Computed values

[r²SCAN] TiMg3SrN4 in Cm: electronic part of the relative permittivity (ε_el) = 5.54, ionic dielectric constant = 10.0, refractive index (RI) = 2.35, optical anisotropy Δn = 0.073, sub-bandgap reflectance = 0.163, α_e = 17.3 Å³ per formula unit
[r²SCAN] CuBiO3 in Pnma: average linear thermal expansivity at T = 300 K = 6.4 ppm/K, linear thermal expansivity α averaged over the range 300–1000 K = 7.8 ppm/K, coefficient of thermal expansion at 300 K in the full quasiharmonic approximation = 6.6 ppm/K, average Gruneisen parameter at 300 K = 0.36, thermal pressure coefficient at 300 K = 0.80 MPa/K, ZPE-induced relative change in equilibrium volume = 0.67 % of volume